Calculated properties

r2SCAN+rVV10 gives the (0001) surface plane of hexagonal CuNaTe (P6_3/mmc, no. 194) a γ_surf of 0.50 J/m2.
r2SCAN gives the (10-10) surface plane of hexagonal Al3C3Sc (P6_3/mmc, no. 194) a γ_surf of 2.53 J/m2.